| Crystal | Symmetry | Theory | Volume per atom [A^3/atom] |
|---|---|---|---|
| Ge$_2$SeTe | Cm, no. 8 | SevenNet-l3i5 (machine-learned potential) | 26 |